HSE06 on r2SCAN+rVV10 geometries run on PtS2/CuBiP2S6 heterostructure (monolayer on polar monolayer), √3×√3/1×1 supercell, twist angle 30°, polar layer strained to match, its polarization pointing away from PtS2, which is on its Cu-free side (remark: not checked against measurements) finished: valence band maximum relative to the vacuum above (at 0.47 of the way from Γ to M in the supercell's folded zone) = -6.682 eV, layer 1 character of the valence-band maximum (bottom layer = 1) = 78 %, layer 2 character of the valence-band maximum (bottom layer = 1) = 22 %, conduction band minimum relative to the vacuum above (at 0.72 of the way from Γ to K in the supercell's folded zone) = -4.367 eV, layer 1 character of the conduction-band minimum (bottom layer = 1) = 4 %, layer 2 character of the conduction-band minimum (bottom layer = 1) = 96 %
PBEsol with spin-orbit coupling run on an SnS-type monolayer of Sn2SeTe (Sn and Se above, Sn and Te below), relaxed from a polar start (remark: not checked against measurements) finished: valence band top relative to E_vac above the layer, at k = 0.80 kX on Γ–X = -4.010 eV, conduction band minimum relative to the vacuum above (at 0.16 of the way from X to S) = -3.584 eV
optB86b-vdW run on monolayer GaSe-type InS on a polar monolayer of α-In2Se3-type In2S3, 1×1 on 1×1 cells, the polar layer strained to fit, the polar layer's dipole away from GaSe-type InS, which lies on its sixfold side (remark: not checked against measurements) finished: E_VBM − E_vac (top side) = -6.430 eV, E_CBM − E_vac (top side) = -5.818 eV
optB86b-vdW run on PtSe2-supported SnSSe layer (S-Sn-Se bottom to top) in AbC AbC registry, site letters run upward, cations lowercase and anions uppercase, layers constrained to equal in-plane lattice constants (remark: not checked against measurements) finished: E_VBM − E_vac (top side) = -5.393 eV, E_CBM − E_vac (top side) = -5.178 eV